Calculated properties

We ran binary-encounter-Bethe (BEB) theory on Hartree-Fock orbitals with an ωB97M-V threshold on gaseous SiCl (name: chlorosilylidyne radical) and found that its maximum total electron ionization cross section σ_max is 7.18 Å².
When gaseous FeO (name: iron monoxide) is calculated with binary-encounter-Bethe (BEB) theory on Hartree-Fock orbitals with an ωB97M-V threshold (remark: not checked against measurements; its ionization threshold is unsure; Hartree-Fock's electronic state may differ from DFT's), the maximum total electron ionization cross section σ_max is 4.59 Å² and the electron kinetic energy at the ionisation cross-section peak (E_peak) is 89 eV.
When gaseous Sn(tBu)(NMe2) (name: (tert-butyl)(dimethylamido)tin) is calculated with binary-encounter-Bethe (BEB) theory on Hartree-Fock orbitals with an ωB97M-V threshold (remark: not checked against measurements), the maximum total electron ionization cross section σ_max is 22.9 Å² and the electron kinetic energy at the ionisation cross-section peak (E_peak) is 70 eV.
We ran binary-encounter-Bethe (BEB) theory on Hartree-Fock orbitals with an ωB97M-V threshold on gaseous Se(NEtMe)(OH) (name: (ethylmethylamido)(hydroxo)selenium) (remark: not checked against measurements) and found that its maximum total electron ionization cross section σ_max is 15.6 Å² and its electron kinetic energy at the ionisation cross-section peak (E_peak) is 76 eV.
We ran binary-encounter-Bethe (BEB) theory on Hartree-Fock orbitals with an ωB97M-V threshold on gaseous ZrCl3(NHMe) (name: trichloro(methylamido)zirconium) (remark: not checked against measurements; Hartree-Fock's electronic state may differ from DFT's) and found that its maximum total electron ionization cross section σ_max is 17.5 Å² and its electron kinetic energy at the ionisation cross-section peak (E_peak) is 74 eV.
When gaseous SiF(NMe2)3 (name: tris(dimethylamino)fluorosilane) is calculated with binary-encounter-Bethe (BEB) theory on Hartree-Fock orbitals with an ωB97M-V threshold (remark: not checked against measurements), the maximum total electron ionization cross section σ_max is 26.7 Å² and the electron kinetic energy at the ionisation cross-section peak (E_peak) is 78 eV.
When gaseous ReH (name: rhenium monohydride) is calculated with binary-encounter-Bethe (BEB) theory on Hartree-Fock orbitals with an ωB97M-V threshold (remark: not checked against measurements; Hartree-Fock's electronic state may differ from DFT's), the maximum total electron ionization cross section σ_max is 6.25 Å² and the electron kinetic energy at the ionisation cross-section peak (E_peak) is 57 eV.
We ran binary-encounter-Bethe (BEB) theory on Hartree-Fock orbitals with an ωB97M-V threshold on gaseous SiMe(OSiH3) (name: methyl(siloxo)silicon) (remark: not checked against measurements) and found that its maximum total electron ionization cross section σ_max is 11.5 Å² and its electron kinetic energy at the ionisation cross-section peak (E_peak) is 68 eV.
When gaseous Cu(acac)(PF3) (name: (acetylacetonato)(trifluorophosphine)copper) is calculated with binary-encounter-Bethe (BEB) theory on Hartree-Fock orbitals with an ωB97M-V threshold (remark: not checked against measurements; Hartree-Fock's electronic state may differ from DFT's), the maximum total electron ionization cross section σ_max is 20.4 Å² and the electron kinetic energy at the ionisation cross-section peak (E_peak) is 102 eV.
We ran binary-encounter-Bethe (BEB) theory on Hartree-Fock orbitals with an ωB97M-V threshold on gaseous GaCl3(NH3) (name: amminetrichlorogallium) (remark: not checked against measurements) and found that its maximum total electron ionization cross section σ_max is 14.6 Å² and its electron kinetic energy at the ionisation cross-section peak (E_peak) is 74 eV.
When gaseous AlCl3(PH3) (name: trichloro(phosphine)aluminium) is calculated with binary-encounter-Bethe (BEB) theory on Hartree-Fock orbitals with an ωB97M-V threshold (remark: not checked against measurements), the maximum total electron ionization cross section σ_max is 16.3 Å² and the electron kinetic energy at the ionisation cross-section peak (E_peak) is 67 eV.
When gaseous SiF2(NMe2) (name: (dimethylamido)difluorosilicon) is calculated with binary-encounter-Bethe (BEB) theory on Hartree-Fock orbitals with an ωB97M-V threshold (remark: not checked against measurements), the maximum total electron ionization cross section σ_max is 11.4 Å² and the electron kinetic energy at the ionisation cross-section peak (E_peak) is 88 eV.